{"compound": "Eu3O2S", "space_group": "P-3m1", "method": "MACE-MPA-0 (machine-learned potential)", "second-order elastic constant C44 [GPa]": 54.12, "ν_VRH": 0.235, "polycrystalline longitudinal sound velocity [km s⁻¹]": 4.317, "S-wave velocity of the polycrystalline material [km s⁻¹]": 2.539, "Debye characteristic temperature from elastic data [K]": 313.7}
{"compound": "NbTaPdS6", "space_group": "Cm, monoclinic", "method": "PBE+D3(BJ)", "computed energy band gap [eV]": 0.00}
{"compound": "Fe4ScGd", "space_group": "F-43m, cubic", "method": "PBE", "remark": "not the ground state", "total magnetic moment per atom [μB/atom]": 2.10}
{"compound": "GeSi11", "space_group": "Cm, monoclinic", "method": "GFN1-xTB (tight binding)", "hole conductivity effective mass (directional harmonic mean) [m_e]": 0.366, "modulus of rigidity (Hill average) [GPa]": 43.57, "aggregate Young's modulus Y (VRH) [GPa]": 111.1, "ν_VRH": 0.275, "Vickers hardness (empirical model) [GPa]": 6.580}
{"compound": "ZnHgCl4", "system": "isolated sheet, +3% uniaxial strain in its plane, at right angles to a shortest lattice vector", "method": "r²SCAN+rVV10", "EA [eV]": 4.96}
{"compound": "ZnGeO2", "space_group": "Cmc21, orthorhombic", "method": "HSE06@PBE", "computed energy band gap [eV]": 2.42}
{"compound": "Al4MoTi", "space_group": "P2/c, monoclinic", "method": "r2SCAN", "average DOS within approximately ±0.4 eV of the Fermi level [states/eV per atom]": 0.588}
{"compound": "Al4Cu2NiPt", "space_group": "Pmmm, orthorhombic", "system": "-3% biaxial strain in the (001) plane", "method": "LDA", "average DOS within approximately ±0.2 eV of the Fermi level [states/eV per atom]": 0.271}